{"formula": "free-standing (111) slab of polar orthorhombic (Pca21) HfO2 with 5 cation layers", "case": "c as polar axis, both surfaces N-substituted, each with 1 × 2 N replacing 1 × 3 O per 45 Å²", "xc": "r2SCAN on r2SCAN+rVV10 geometries", "remark": "not checked against measurements; includes the effect of the field from its faces' net charge", "surface excess energy per unit area, averaged over the top and bottom surfaces and referenced to the crystal and free NH3 and H2O at 0 K [J m⁻²]": 3.417, "excess energy over the bulk monoclinic (P21/c) polymorph and free NH3 and H2O molecules at 0 K [meV per cation]": 1019.6, "oxygen-to-nitrogen exchange reaction energy of the bare film with NH3, evolving H2O, per 3 O replaced by 2 N (negative when favoured) [eV]": 5.369}